Formula; Space group; Case; Method; Remark; Result
USb; No. 221; -; r²SCAN; -; "elastic shear modulus 31 GPa; Young modulus 83 GPa"
Li3Mg4Al2; P-3m1; (11-20) surface; RPBE; -; RPBE ΔE_ads(*Cl) -2.11 eV
Zn8ScTi7F48; No. 148; -; r2SCAN0; the magnetic order is undecided; net magnetic moment μ 0.0 μ_B/atom
TaAlB4; P6/mmm; -; r²SCAN; -; "specific surface energy of the easiest face in its most favourable termination 1.32 J/m2; work function of the most stable termination of the lowest-energy surface 4.96 eV"
Mg3ZnTe4; No. 215; lithium-on-magnesium substitution (LiMg); the study of a defect (r2SCAN+rVV10, against HSE06's band edges, with one trapped carrier's self-interaction removed); -; energy of formation of the defect with the Fermi energy at the gap centre, in the growth limit that favours it 0.17 eV
MgHg4Te5 (1110) surface; No. 119; -; the study of adsorption in HSE06 (starting from r2SCAN+rVV10's structures); -; E_ads of CO (HSE06) -0.35 eV
SrIn2S4; Imma; -; r²SCAN; -; "density 4.12 g/cm³; energy relative to competing phases 142 meV per atom; cohesive energy (E_coh) 3.77 eV/atom"
BaIrO2; Cmcm; (110) surface; r²SCAN; -; surface energy σ 0.6 J/m2
Y2Zn2Te; No. 187; -; r²SCAN; -; "density 5.94 g/cm³; energy relative to competing phases -2 meV per atom; cohesive energy (E_coh) 3.60 eV/atom; electronic density of states at the Fermi level N(E_F) 0.57 per eV per atom"
Cu2Al2Se3S; C2; interstitial O; the study of a defect (r2SCAN, against HSE06's band edges); -; "energy of formation of the defect with the Fermi energy at the gap centre, in the growth limit that favours it 1.93 eV; midgap interstitial formation energy E_form relative to the elemental phase -1.86 eV"
Cu2MgSiTe4; No. 121; start: HSE06; GW (G0W0@HSE06); -; calculated bandgap energy 1.7 eV
YNbO2(SeO3)2; No. 64; gallium-on-selenium substitution (GaSe); r2SCAN, against HSE06's band edges; -; "defect PL peak position 2.80 eV; classical capture barrier 3.44 eV"
Nd6Ge3S14; No. 143; -; r2SCAN+rVV10; -; enthalpy of formation -1.7 eV/atom
Zr2TaB6 (11-21) surface; No. 191; -; r²SCAN; on (11−21), with the saddle 0.16 eV below the gas; dissociative adsorption barrier of gas-phase H2 (r2SCAN) 0 eV
1T-PtSe2; P-3m1; -; HSE06; -; calculated minimum vertical gap between the valence and conduction bands 0.87 eV
MgZr(BO3)2; R-3; -; HSE06; -; calculated bandgap energy 6.1 eV